DFT results

Al₃In (space group R3̄m), -1.5% biaxial strain in the (111) plane
functional: DFT (PBE)
N(E) within ~0.4 eV of E_F: 0.438 states/eV per atom

Rb₂IrF₆ (space group P3̄m1), neutral vacancy on the F sublattice (V_F), 27-atom supercell
functional: DFT (r2SCAN)
remark: doubtful
N(E) within ~0.4 eV of E_F: 0.242 states/eV per atom
spin polarisation of the electronic states near the Fermi level: -21.52 %

CoPdPt2Ge2Si2 (space group I4mm)
functional: DFT (PBEsol)
N(E) within ~0.4 eV of E_F: 0.236 states/eV per atom
enthalpy of mixing ΔH_mix from the P4mm end members PdPtGeSi and CoPtGeSi: -16.35 meV atom⁻¹

211 MAX phase V₂AlC
functional: DFT (LDA)
N(E) within ~0.4 eV of E_F: 0.557 states/eV per atom